Calculated properties

| Formula | Space group | Case | Functional | Mean distance to the nearest neighbour [Å] | Distance between the film's outermost nuclei [Å] | Shortest distance between two atoms [Å] |
|---|---|---|---|---|---|---|
| C2Ga2MnMo3(11-20) surface | P3m1 | 7.5 Å thin film | r²SCAN | 2.180 | 6.314 | 1.949 |
| BaCd2Cs2O4(010) surface | C2/m | 7.9 Å thin film | HSE06 | 2.296 | 6.389 | 2.007 |
| Ga5Ru6Ta(010) surface | Cmmm | 12.8 Å thin film | r²SCAN | 2.586 | 10.76 | 2.560 |
| ORbTl(110) surface | C2/m | 10.6 Å thin film | HSE06 | 2.410 | 10.10 | 2.175 |